First-principles data

gas-phase dissociative ionization e⁻ + LaH(vinyl)2 → La(vinyl)2⁺ + H + 2 e⁻
functional: r2SCAN-D4//ωB97X-D3(BJ)
remark: not checked against measurements
thermochemical threshold energy at 0 K: 7.67 eV

gas-phase dissociative electron attachment e⁻ + SnCl3(NMe2) → SnCl3⁻ + NMe2
functional: r2SCAN-D4//ωB97X-D3(BJ)
remark: not checked against measurements
thermochemical threshold energy at 0 K: -1.80 eV

gas-phase ion-pair formation e⁻ + GaMe(OH) → GaMe⁺ + OH⁻ + e⁻
functional: PBE0-D3(BJ)//ωB97X-D3(BJ)
remark: not checked against measurements
thermochemical threshold energy at 0 K: 9.03 eV

gas-phase dissociative electron attachment e⁻ + Rh(Me-amd)(CO) → Rh(CO)⁻ + Me-amd, Me-amd: N,N'-dimethylacetamidinato
functional: B2GP-PLYP-D3(BJ)//ωB97X-D3(BJ)
remark: not checked against measurements
thermochemical threshold energy at 0 K: 1.79 eV

dissociative electron attachment to gas-phase SiH3(OH) yielding SiH2(OH)⁻ + H
functional: CCSD(T)//ωB97X-D3(BJ)
remark: not checked against measurements
thermochemical threshold energy at 0 K: 2.78 eV

the gas-phase ion-pair formation e⁻ + InCpMe2 → InCpMe⁺ + CH3⁻ + e⁻
functional: ωB97M-V//ωB97X-D3(BJ)
remark: not checked against measurements
thermochemical threshold energy at 0 K: 8.27 eV

gas-phase electron-impact dissociative ionization AlFBr + e⁻ → F⁺ + AlBr + 2e⁻
functional: PBE0-D3(BJ)//ωB97X-D3(BJ)
remark: not checked against measurements
thermochemical threshold energy at 0 K: 22.05 eV

gas-phase dissociative electron attachment e⁻ + SiH2(SMe) → SiH(SMe) + H⁻
functional: CCSD(T)//ωB97X-D3(BJ)
remark: not checked against measurements
thermochemical threshold energy at 0 K: 1.49 eV

gas-phase dissociative electron attachment e⁻ + nHexNH2 → CH3CH2CH2CH2CH2 + CH2NH2⁻, parent molecule: hexylamine
functional: r2SCAN-D4//ωB97X-D3(BJ)
remark: not checked against measurements
thermochemical threshold energy at 0 K: 3.80 eV

gas-phase dissociative ionization e⁻ + Se(vinyl) → Se⁺ + C2H3 + 2 e⁻
functional: r2SCAN-D4//ωB97X-D3(BJ)
remark: not checked against measurements
thermochemical threshold energy at 0 K: 12.99 eV

gas-phase dissociative ionization e⁻ + GaHMe → GaH + CH3⁺ + 2 e⁻
functional: PBE0-D3(BJ)//ωB97X-D3(BJ)
remark: not checked against measurements
thermochemical threshold energy at 0 K: 11.51 eV

gas-phase dissociative attachment (e + CHF2CN → CN + CHF2⁻), parent molecule: difluoroacetonitrile
functional: r2SCAN-D4//ωB97X-D3(BJ)
remark: not checked against measurements
thermochemical threshold energy at 0 K: 4.13 eV

gas-phase dissociative ionization e⁻ + Nb(NEt2)2 → Nb(NEt2)⁺ (rearranged) + NEt2 + 2 e⁻
functional: B2GP-PLYP-D3(BJ)//ωB97X-D3(BJ)
remark: not checked against measurements
thermochemical threshold energy at 0 K: 9.42 eV

gas-phase dissociative ionization e⁻ + RhCp(CO)(SMe2) → Rh(CO)(SMe2)⁺ + Cp + 2 e⁻
functional: PBE0-D3(BJ)//ωB97X-D3(BJ)
remark: not checked against measurements; a ground state's spin is unsure
thermochemical threshold energy at 0 K: 10.01 eV

dissociative electron attachment to gas-phase SiCl(NH2) yielding Si(NH2)⁻ + Cl
functional: B2GP-PLYP-D3(BJ)//ωB97X-D3(BJ)
remark: not checked against measurements; a ground state's spin is unsure
thermochemical threshold energy at 0 K: 4.50 eV

H atom loss on electron ionization of gaseous NiPr leaving a rearranged (CH3)2CN⁺ cation and 2 free electrons, parent molecule: isopropylnitrene
functional: PBE0-D3(BJ)//ωB97X-D3(BJ)
remark: not checked against measurements
thermochemical threshold energy at 0 K: 7.47 eV

the gas-phase ion-pair formation e⁻ + Mo(CO)2(N2) → Mo(CO)(N2)⁻ + CO⁺ + e⁻
functional: r2SCAN-D4//ωB97X-D3(BJ)
remark: not checked against measurements; the double hybrid and the other functionals disagree; a ground state's spin is unsure
thermochemical threshold energy at 0 K: 14.82 eV

gas-phase ion-pair formation e⁻ + Ir(thd)(CO) → Ir(thd)⁻ + CO⁺ + e⁻, thd: 2,2,6,6-tetramethyl-3,5-heptanedionato
functional: PBE0-D3(BJ)//ωB97X-D3(BJ)
remark: not checked against measurements; a ground state's spin is unsure
thermochemical threshold energy at 0 K: 16.61 eV

ZrClBr2 + Cl⁻ channel of DEA to gaseous ZrCl2Br2
functional: ωB97M-V//ωB97X-D3(BJ)
remark: not checked against measurements
thermochemical threshold energy at 0 K: 1.25 eV

the gas-phase dissociative ionization e⁻ + ClCN → CCl⁺ + N + 2 e⁻, parent molecule: cyanogen chloride
functional: ωB97M-V//ωB97X-D3(BJ)
thermochemical threshold energy at 0 K: 16.70 eV

gas-phase electron-impact dissociative ionization SnH2(SiH3) + e⁻ → H⁺ + SnH(SiH3) + 2e⁻
functional: PBE0-D3(BJ)//ωB97X-D3(BJ)
remark: not checked against measurements
thermochemical threshold energy at 0 K: 15.76 eV

gas-phase dissociative ionization e⁻ + Mg(OH)(OtBu) → Mg(OH)⁺ + OtBu + 2 e⁻
functional: B2GP-PLYP-D3(BJ)//ωB97X-D3(BJ)
remark: not checked against measurements
thermochemical threshold energy at 0 K: 11.63 eV

gas-phase dissociative ionization e⁻ + TaCl4(dmae) → TaCl3(dmae)⁺ + Cl + 2 e⁻, dmae: 2-dimethylaminoethoxo
functional: B2GP-PLYP-D3(BJ)//ωB97X-D3(BJ)
remark: not checked against measurements
thermochemical threshold energy at 0 K: 9.95 eV

the gas-phase dissociative electron attachment e⁻ + SnHEt3 → SnEt3⁻ + H
functional: PBE0-D3(BJ)//ωB97X-D3(BJ)
remark: not checked against measurements
thermochemical threshold energy at 0 K: 1.57 eV